Calculated properties

Within hybrid DFT (HSE06), a 2D sheet of Mo3 S8 W1 (remark: doubtful: it includes the strain energy of another functional's geometry) is found to have a ΔE_mix vs. isostructural 2D MoS₂ and 2D WS₂ of -1.649 meV/atom.

Within LDA (VWN), Ti2AgLi [P4mm] is found to have a D(E) averaged from about 0.4 eV below to about 0.4 eV above E_F of 0.625 states/eV per atom.

Within optB88-vdW, Nb substituting for V in VWN2 [Imm2] (1 in 8) is found to have a D(E) averaged from about 0.4 eV below to about 0.4 eV above E_F of 0.499 states/eV per atom.

Within PBE+D3(BJ), a 2D sheet of Cr2 Ge1 Si1 Te6 [R3] (4 layers) is found to have an ionization potential of 4.85 eV.

Ge4 Pb2 Si1 Sn1 [Amm2] was studied in DFT-LDA, where its E_f equals 0.17 eV/atom.

Within DFT (PBE), As2 Ga4 In1 P3 [P1] is found to have a harmonic average of the effective mass of holes over crystal directions of 0.154 m_0.

A neutral O self-interstitial in In1 O4 Sc1 Zn1 [R3m] (28-atom cell, from the pure elements) was studied in DFT (PBE), where its E_form equals 1.14 eV.

Cd1 Mg1 O4 Sn1 Zn1 [Pmmm] was studied in DFT (PBEsol), where its D(E) averaged from about 0.4 eV below to about 0.4 eV above E_F equals 0.122 states/eV per atom, its VRH shear modulus G equals 52.51 GPa, its Young's modulus (Voigt–Reuss–Hill average) equals 140.1 GPa and its highest Gamma-point phonon wavenumber of the calculated cell equals 397.7 cm-1.